DFT results

compound  space group  case  theory  remark  result
an O vacancy with added 2 F near the interface of amorphous SiO2 on amorphous InGaZnO4  -  1.2 Å into the amorphous InGaZnO4 from interface 2  r2SCAN  one site in one model; includes a wider rearrangement of the stack; a lower structure may be missing; not checked against measurements  total detachment energy of 2 F to free atoms, Fermi level at the valence band edge of amorphous InGaZnO4 6.87 eV; energy released on binding 2 free F atoms, for E_F at mid-gap of amorphous InGaZnO4 8.38 eV
an O vacancy near the interface of amorphous Al2O3 on β-Ga2O3(-201)  -  6.0 Å into the β-Ga2O3 from interface 1, total charge +1, reaction: H in the O vacancy → the vacancy + H on a nearby anion  HISS  one path at one site in one model; not checked against measurements  barrier for the forward reaction 2.09 eV; E_TS − E_FS 0.79 eV; ΔE_rxn 1.30 eV
amorphous multicomponent oxide with In, Ga and Zn cations in a mole ratio of 2:2:1  -  Ga atom (neighbours O at 1.86, 1.87 and 1.88 Å; H at 1.57 Å; nearest metal Zn at 3.14 Å; 1.57 Å from the defect) at interstitial H (charge -1; as H on metal; nearest metals Ga at 1.6 Å, Ga at 2.4 Å, Zn at 2.5 Å, Zn at 3.0 Å and In at 3.5 Å)  LAK ΔSCF on r2SCAN geometries  not checked against measurements; a learned potential made the glass; usually not the lowest form at this charge; includes a lasting rearrangement of the glass; without the cell's charged background, about 0.2 eV higher per unit of positive charge  Ga 2p core-level shift (CLS) from the mean Ga binding energy in the pristine film 0.31 eV
α-quartz O2Si  No. 154  potassium interstitial (K_i), net magnetization 0 μB (q = +1), 1 μB (q = 0)  HISS  one charge is never the lowest (negative U)  mass-weighted lattice relaxation ΔQ between the +1 and 0 charge states 9.47 amu^½ Å; maximum atomic displacement between charge states +1 and 0 0.88 Å